[r²SCAN] amorphous In-Ga-Zn oxide (In:Ga:Zn = 1:4:1), O atom (bonded to 3 Ga; 2.96 Å from the defect) at an O vacancy (charge 0; the missing O was bonded to 3 Ga; nearest metals Ga at 1.5 Å, Ga at 1.7 Å, Ga at 2.3 Å, Ga at 3.1 Å and Zn at 3.1 Å) (remark: not checked against measurements; a learned potential made the glass; with the core hole its sign may differ): initial-state O 1s binding-energy shift (relative to its element's mean in the defect-free film) = -0.15 eV, initial-state O 1s binding-energy shift (relative to the same atom without the defect) = -0.10 eV
[transition-state theory on RPBE//r2SCAN+rVV10] clean AlAs(110), reaction Ga (adatom) + Al (top layer) → Ga (top layer) + Al (adatom) (an adatom's exchange into the top layer), 1.36 nm² cell (remark: not checked against measurements): log10 of the rate constant of crossing the barrier in s⁻¹ (400 °C) = 2.5, log10 of the rate constant of crossing the barrier in s⁻¹ (550 °C) = 4.4, log10 of the rate constant of crossing the barrier in s⁻¹ (700 °C) = 5.6
[optB88-vdW//rev-vdW-DF2] the reaction SiF3CH3* → SiF2CH3* + F* on Mo(110) (remark: the same calculation in rev-vdW-DF2 missed its lab check; DFT didn't follow the whole path): activation barrier from the adsorbed reactant = 0.38 eV, energy of the transition state relative to the gas-phase reactant = -0.02 eV
[ωB97M-V//ωB97X-D3(BJ)] gas-phase reaction Hf(CH3)2Cp2 + cyclo[CH2SiH2CH2SiH2] → Hf(CH2SiH2CH2SiH2CH3)(CH3)Cp2, second reactant: a molecular model of a carbosilane ring of two Si; surface modeled: a low-k organosilicate (remark: not checked against measurements; another of the model's groups binds in the highest saddle, which may lie too low): activation enthalpy at 298 K (from separated reactants, singlet path) = 150.5 kJ/mol